Calculated properties

With r²SCAN with semicore states, we obtain for an O atom (bonded to 1 In, 1 Ga and 1 Zn at 1.85 to 2.11 Å) in a-InGaZnO (In:Ga:Zn = 1:3:2) (melt-quench model no. 2, without defects) (remark: such values missed their lab check; a learned potential made the glass) a nuclear quadrupole coupling constant C_Q of ¹⁷O of 4.90 MHz.
With HSE06 (partly with r²SCAN force constants) + T-matrix and Boltzmann transport, we obtain for oxygen at the nitrogen position (ON) in Al1 N1 (1E20 defects/cm3 of charge -1, O relaxes away from the ideal site, phonon scattering by carriers not included) (remark: the same calculation in r2SCAN missed its lab check on dopants that give free carriers; the defect's scattering is probably a little low) a mean phonon relaxation rate due to defect scattering at 2 THz of 98 ns⁻¹, a mean phonon relaxation rate due to defect scattering at 3 THz of 43 ns⁻¹, a mean phonon relaxation rate due to defect scattering at 4 THz of 30 ns⁻¹, a mean phonon relaxation rate due to defect scattering at 6 THz of 120 ns⁻¹, a mean phonon relaxation rate due to defect scattering at 8 THz of 110 ns⁻¹ and a mean phonon relaxation rate due to defect scattering at 12 THz of 120 ns⁻¹.
With LAK on r²SCAN geometries, we obtain for an O atom (bonded to 3 Ga; 3.17 Å from the defect) at interstitial H (charge -1; as a hydroxyl; nearest metals Ga at 2.4 Å, Ga at 2.7 Å, Ga at 3.6 Å, Ga at 3.7 Å and Ga at 3.7 Å) in a-Ga2O3 (remark: such values missed their lab check; a learned potential made the glass; metals trap two of the electrons, and in HSE06 such forms are almost never as stable as charge +1) a nuclear quadrupole coupling constant C_Q of ¹⁷O of 4.93 MHz.
With r²SCAN+rVV10, we obtain for the reaction Ru(tmm)(CO)3 → Ru(tmm)(CO)2* + CO* (Ru(tmm)(CO)3 = tricarbonyl(trimethylenemethane)ruthenium) at a full inhibitor layer of isopropanol (bound by iPrOH → C3H7O* + ½ H2; 3.8 per nm²), less one molecule per cell, on clean (0001) surface of ruthenium (supercell area of 1.57 nm²) (remark: not checked against measurements; an unconfirmed saddle; the inhibitors move aside, over an unknown barrier) a TS energy relative to separated reactants of -2.91 eV, an activation energy Ea referenced to the adsorbed state of 0.26 eV and a change in transition-state energy on inhibition, inhibited minus uninhibited, most favourable site on each surface of 1.03 eV.